Calculations on the (10-1) surface of Ca6Ga2O in P21/c (ending in Ca over Ca and Ca) with r²SCAN yield an E_vac − EF of 2.46 eV.
With HSE, we obtain for a V_O center in orthorhombic LaO₄Ta in Cmc2₁ (position 4a, x/a = 0, y/b = 0.09, z/c = 0.58) (remark: further charges may be stable; The perfect crystal gains by a distortion that a defect or a carrier set off in the larger supercell, so it is probably unstable at 0 K, and these numbers are for the undistorted form) a zero-phonon line energy E_ZPL for capture of a hole by the defect with charge +1 of 4.09 eV, a Franck–Condon shift for hole capture at charge +1 of 1.24 eV, an average phonon energy ⟨ħω⟩ for hole trapping at a defect of charge +1 of 55 meV, a lower-bound estimate of the Huang–Rhys parameter S for hole trapping in charge state +1 of 22.4, a classical hole capture barrier (q = +1) of 1.64 eV and a peak emission energy Eem for hole capture at charge +1 (if radiative) of 2.85 eV.
Calculations on a V_H center in monoclinic C₈H₈O₂ in P2₁/c (Wyckoff position 4e at (0.39, 0.67, 0.68)) with r2SCAN+rVV10 with HSE06 band edges yield an E(+1/0) - E_VBM of 1.24 eV, an E_CBM - E(+1/0) of 2.45 eV, an E(0/-1) - E_VBM of 1.90 eV and an E_CBM - E(0/-1) of 1.79 eV.
Calculations on interstitial hydrogen (Hᵢ) diffusion in bulk 2H-MoS₂ (charge state -1) with CCSD(T) embedded in RPA+ (remark: The program warned of gap_may_close; this method missed its lab check) yield a migration energy within the (0 0 1) plane of 0.36 eV.
Calculations on Sc on Hf's site next to Ti on Hf's site in HfO2 in Pca21 with PBE0 (remark: the host may rearrange around Sc_Hf–Ti_Hf(+1)) yield an E(+1/0) - E_VBM of 0.98 eV.
Calculations on an I_Te center in orthorhombic Cs₂Te₂ in Pbam with r2SCAN+rVV10 with HSE06 band edges yield a ZPL (e⁻ capture at q = 0) of 0.93 eV, a dFC (electron capture, initial charge state 0) of 0.66 eV, a mean energy of the phonons coupled to electron capture by a center of charge 0 of 8 meV, a lower bound on the electron–phonon coupling strength (Huang–Rhys S) for electron capture at defect charge 0 of 86.2 and a classical nonradiative multiphonon (NMP) barrier for electron capture in charge state 0 of 0.03 eV.
Calculations on a Sn_Zn center in wurtz-kesterite Li₂Se₄SnZn with r2SCAN with HSE06 band edges yield an E(-1/-2) - E_VBM of 2.53 eV and an E_CBM - E(-1/-2) of 0.05 eV.
With HSE, we obtain for a Sc_Al-Nᵢ pair in wurtzite AlN a total magnetic moment in charge state +2 of 1 μB, a total magnetic moment in charge state +1 of 2 μB, a total magnetic moment in charge state 0 of 1 μB, a total magnetic moment in charge state -1 of 0 μB and a total magnetic moment in charge state -3 of 0 μB.